DFT results

Fe6PtNi in P4/mmm, -1.5% biaxial strain in the (110) plane
functional: DFT (LDA)
density of states within about 0.2 eV of the Fermi energy: 1.058 states/eV per atom
spin polarization near EF: -52.88 %
highest spin magnetic moment among all atomic sites: 2.640 μB

tetragonal perovskite SrZrO3, +0.8% [001] uniaxial strain
functional: rigid-ion Morse (force field)
total energy per atom referenced to zero strain: 1.038 meV atom⁻¹
uniaxial stress σ (positive in tension): 2.878 GPa

CaHfCu10 in P6/mmm
functional: DFT-PBEsol
mean atomic volume: 13.8 Å³/atom

wurtzite SiGe in P63mc, +2.4% biaxial strain in the (10-10) plane
functional: DFT-PBEsol
lowest ω_opt(Γ) (< 0 if imaginary): 72.27 1/cm

ordered W0.25Mo0.75Se2 in Pmm2, under biaxial strain of -3.6% in the (010) plane
functional: rev-vdW-DF2
lattice parameter along the a axis: 3.183 Å
cell length b: 13.31 Å
unit-cell edge length c: 5.515 Å
volumetric mass density: 7.839 g/cm^3
mean distance to the closest neighbouring atom: 2.517 Å
shortest Mo–neighbor distance in the first coordination shell: 2.516 Å

Ta5WN3 in Cm, under biaxial strain of -3% in the (100) plane
functional: DFT-r2SCAN
mean atomic volume: 12.7 Å³/atom

PbSnO2 in Pma2, under biaxial strain of +1% in the (001) plane
functional: rev-vdW-DF2
mean atomic volume: 19.1 Å³/atom

Nb3AsP2 in Cm, -1% biaxial strain in the (010) plane
functional: DFT-r2SCAN
remark: doubtful: the average over energy may be far from the value at the Fermi level itself, and can even change the other way
density of states within about 0.4 eV of the Fermi energy: 0.242 states/eV per atom

rock salt BaSe, under biaxial strain of +0.75% in the (001) plane
functional: PET-OMAD-S (machine-learned potential)
total energy per atom referenced to zero strain: 1.185 meV atom⁻¹
average in-plane normal stress (+ tensile, − compressive): 0.698 GPa

ZrTa4C5 in R-3m, under biaxial strain of -3% in the (0001) plane
functional: PET-OMAD-S (machine-learned potential)
total energy per atom referenced to zero strain: 30.57 meV atom⁻¹
average in-plane normal stress (+ tensile, − compressive): -15.30 GPa

BiSbO4 in Cmmm, under an applied pressure of 12 GPa
functional: HSE06@PBE
calculated bandgap energy: 1.85 eV

Sc2Cd3SnO8 in Cm
functional: DFT-PBEsol
mean atomic volume: 13.8 Å³/atom

In2CO in Fd-3m
functional: DFT-PBE
formation energy: 0.10 eV atom⁻¹

RbV3TaO9 in Pmn21
functional: PBE+U
net magnetization: 0.21 Bohr magnetons per atom

Mn2Fe5 in R-3m, +4.5% uniaxial strain along [0001]
functional: MACE-MPA-0 (machine-learned potential)
total energy per atom referenced to zero strain: 13.23 meV atom⁻¹
uniaxial stress σ (positive in tension): 8.357 GPa

KEuHfWO6 in F-43m
functional: PW91+U
net magnetization: 0.70 Bohr magnetons per atom

FePtNi2 in Pmmm
functional: DFT-PBEsol
largest Ni–ligand distance in the first coordination shell: 2.774 Å

YScInN3 in P3m1
functional: DFT-PBEsol
compression modulus: 185 GPa

bcc In
functional: RPBE
density of states within about 0.2 eV of the Fermi energy: 0.514 states/eV per atom
mean carrier speed at the Fermi energy: 13.56 10⁵ m/s
stiffness matrix element C11: 30.12 GPa
stiffness matrix element C12: 30.75 GPa
stiffness matrix element C44: 8.13 GPa

CdSTe4 in Pmn21
functional: MS2
density of states within about 0.4 eV of the Fermi energy: 0.540 states/eV per atom

Zn3CdSn2O8 in Pm
functional: DFT-PBEsol
hole conductivity effective mass (directional harmonic mean): 1.287 mₑ

Ga2AlSb3 in Imm2, +1% [100] uniaxial strain
functional: MACE-MPA-0 (machine-learned potential)
lowest ω_opt(Γ) (< 0 if imaginary): 60.26 1/cm

RuCo2Cu in Cm, under biaxial strain of +1.5% in the (100) plane
functional: DFT-PBEsol
density of states within about 0.2 eV of the Fermi energy: 1.301 states/eV per atom
mean carrier speed at the Fermi energy: 2.244 10⁵ m/s
spin polarization near EF: -31.34 %
highest spin magnetic moment among all atomic sites: 1.652 μB

ScIn2P2As in P-6m2
functional: PBE+D3(BJ)
density of states within about 0.2 eV of the Fermi energy: 0.122 states/eV per atom

SnWS2Te2 in P3m1
functional: DFT-PBE
remark: doubtful: it includes the strain energy of another functional's geometry
formation energy: -0.17 eV atom⁻¹

K14Fe2O9 in P1
functional: PBE+U
highest spin magnetic moment among all atomic sites: 4.150 μB

Ta3VO10 in Pm, +3.6% biaxial strain in the (001) plane
functional: vdW-DF-cx
remark: doubtful
CBM effective mass: 3.34 mₑ

ordered Cs0.6K0.4Cl in P4/mmm
functional: DFT-PBE
formation energy: -1.94 eV atom⁻¹

L10-ordered MnGa, under an applied pressure of 3 GPa
functional: PW91
net magnetization: 1.22 Bohr magnetons per atom

Hf2TiVN4 in P2/m, under biaxial strain of -0.8% in the (001) plane
functional: DFT-PBE
largest Hf–ligand distance in the first coordination shell: 2.221 Å
strain perpendicular to the (001) plane: 0.556 %

In2Ga3AlN6 in Cm, +1.5% biaxial strain in the (001) plane
functional: DFT (LDA)
hole conductivity effective mass (directional harmonic mean): 0.348 mₑ

HfNi5 in F-43m, +3% [110] uniaxial strain
functional: SevenNet-0 (machine-learned potential)
total energy per atom referenced to zero strain: 6.041 meV atom⁻¹
uniaxial stress σ (positive in tension): 5.151 GPa